Simulation summary

Within r2SCAN + SOC, hole carriers in LaCuOTe in P4/nmm is found to have a Seebeck coefficient at 900 K and a carrier concentration of 1e+18 cm⁻³ of 625 uV/K, a Seebeck coefficient at 900 K and a carrier concentration of 1e+19 cm⁻³ of 429 uV/K, a Seebeck coefficient at 900 K and a carrier concentration of 1e+20 cm⁻³ of 243 uV/K and a Seebeck coefficient at 900 K and a carrier concentration of 1e+21 cm⁻³ of 104 uV/K.
Holes in ScPt2Si in Cmcm was studied in r2SCAN + SOC (remark: The undoped crystal's own electrons and holes change the coefficient by 10 μV/K or more up to 10²¹ per cm³ at 300 K, up to 10²¹ at 600 K and up to 10²¹ at 900 K, and the second set's often at heavier doping and lower temperature too. Those values hang on the overlap, and on giving electrons and holes the same relaxation time), where its Seebeck coefficient at room temperature and a carrier concentration of 1e+18 cm⁻³ equals 4 uV/K, its Seebeck coefficient at room temperature and a carrier concentration of 1e+19 cm⁻³ equals 4 uV/K, its Seebeck coefficient at room temperature and a carrier concentration of 1e+20 cm⁻³ equals 4 uV/K and its Seebeck coefficient at room temperature and a carrier concentration of 1e+21 cm⁻³ equals 3 uV/K.
Hole carriers in AgZn$_3$InS$_5$ in P1 was studied in HSE06 + SOC, where its Seebeck coefficient at 600 K and a carrier concentration of 1e+18 cm⁻³ equals 656 uV/K, its Seebeck coefficient at 600 K and a carrier concentration of 1e+19 cm⁻³ equals 459 uV/K, its Seebeck coefficient at 600 K and a carrier concentration of 1e+20 cm⁻³ equals 270 uV/K and its Seebeck coefficient at 600 K and a carrier concentration of 1e+21 cm⁻³ equals 112 uV/K.
Within r2SCAN+U, CoPtF$_6$ in P$\bar{3}$1c (temperature: 600 K) is found to have a lattice thermal conductivity along the a axis within a single 100 nm grain of 2.3 W m⁻¹ K⁻¹, an intragrain lattice thermal conductivity along b for a grain size of 100 nm of 2.3 W m⁻¹ K⁻¹ and a single-grain lattice thermal conductivity κ$_l$ (c axis, 100 nm grain) of 3.3 W m⁻¹ K⁻¹.
Zn$_2$SiTe$_4$ in I$\bar{4}$2m was studied in r2SCAN+rVV10 (remark: without LO-TO splitting), where its ω$_{max}$(Γ) equals 356 1/cm.
SrGaTaO$_5$ in C2/c was studied in r²SCAN, where its Sr RMS displacement per axis at 0 K equals 0.043 Å, its Ga RMS displacement per axis at 0 K equals 0.036 Å, its Ta RMS displacement per axis at 0 K equals 0.028 Å and its O RMS displacement per axis at 0 K equals 0.057 Å.
Within r²SCAN, ErNiIn in P$\bar{6}$2m is found to have a bulk resistivity at room temperature of 44.0 μΩ·cm.
Sc$_9$Al$_3$N$_2$ in P$\bar{3}$m1 was studied in r²SCAN, where its rms thermal displacement of Sc atoms parallel to c at 298 K equals 0.080 Å, its rms displacement of Sc perpendicular to c at 298 K equals 0.081 Å, its rms thermal displacement of Al atoms parallel to c at 298 K equals 0.082 Å, its rms displacement of Al perpendicular to c at 298 K equals 0.082 Å, its rms thermal displacement of N atoms parallel to c at 298 K equals 0.072 Å and its rms displacement of N perpendicular to c at 298 K equals 0.072 Å.
Within r2SCAN+U, perovskite RbMnF$_3$ is found to have a specific heat at constant volume at 298 K of 0.576 J/(g K).
Within r2SCAN+rVV10, KSn$_2$Cl$_5$ in I4/mcm is found to have a vibrational free energy at 50 K of 21 meV atom⁻¹, a vibrational free energy at 100 K of 14 meV atom⁻¹, a vibrational free energy at 200 K of -14 meV atom⁻¹, a vibrational free energy at 298 K of -54 meV atom⁻¹, a vibrational free energy at 600 K of -218 meV atom⁻¹ and a vibrational free energy at 1000 K of -497 meV atom⁻¹.
Within r²SCAN, NaZnPO$_4$ in P2$_1$/c (remark: without LO-TO splitting) is found to have an ω$_{max}$(Γ) of 1151 1/cm.
SrGe$_7$P$_{12}$ in R$\bar{3}$ (temperature: 300 K) was studied in r²SCAN, where its frequency below which phonons contribute 50% of κ$_L$ in 100 nm grains equals 103 1/cm and its frequency below which phonons contribute 90% of κ$_L$ in 100 nm grains equals 174 1/cm.
Within r2SCAN+rVV10, Y$_2$SnSe$_4$ in C2/m (temperature: 300 K) is found to have a κ$_L$,a of 0.89 W m⁻¹ K⁻¹, a b-axis lattice thermal conductivity of 1.4 W m⁻¹ K⁻¹ and a c-axis lattice thermal conductivity of 0.96 W m⁻¹ K⁻¹.
aluminogermanate sodalite Na$_4$Al$_3$Ge$_3$O$_{12}$Br was studied in r²SCAN, where its main Raman peak position equals 456 1/cm, its area fraction of the most intense Raman line in per cent equals 49, its Raman scattering efficiency of the most intense mode equals 44 ×10⁻⁹ per cm per sr, its summed Raman efficiency ΣS_i (all peaks) equals 90 ×10⁻⁹ per cm per sr and its Tr(ε$_∞$)/3 equals 2.38.
Sc$_5$Co$_4$Si$_{10}$ in P4/mbm was studied in PBEsol, where its dimensionless electron–phonon coupling (EPC) strength λ equals 0.55, its proportion of the total e-ph coupling strength λ carried by the three lowest-lying branches equals 16 %, its SC transition temperature (Tc) equals 2.3 K, its superconducting critical temperature T$_c$ (anisotropic calculation) equals 2.8 K, its T$_c$^McMillan equals 2.6 K and its T$_c$^AD equals 2.7 K. Experimentally, it has a superconducting temperature of 5 K (tP38 (Co4Sc5Si10 type)).
NaSb in P2$_1$/c was studied in r2SCAN + SOC (remark: The undoped crystal's own electrons and holes change the coefficient by 10 μV/K or more up to 10¹⁸ per cm³ at 600 K and up to 10¹⁹ at 900 K, and the second set's often at heavier doping and lower temperature too. Those values, of which some even have their sign reversed, hang on the gap, and on giving electrons and holes the same relaxation time. r2SCAN usually makes a gap too narrow. HSE06 gives these bands a gap of 0.89 eV), where its intrinsic conductivity per unit relaxation time (σ/τ) along the best-conducting principal axis at T = 600 K equals 0.0091 ×10¹⁸ per Ω m s, its intrinsic conductivity per unit relaxation time (σ/τ) along the best-conducting principal axis at T = 900 K equals 0.16 ×10¹⁸ per Ω m s, its second-largest principal value of intrinsic σ/τ at 600 K equals 0.0089 ×10¹⁸ per Ω m s, its second-largest principal value of intrinsic σ/τ at 900 K equals 0.15 ×10¹⁸ per Ω m s, its σ$_3$/τ (undoped, 600 K) equals 0.0080 ×10¹⁸ per Ω m s and its σ$_3$/τ (undoped, 900 K) equals 0.13 ×10¹⁸ per Ω m s.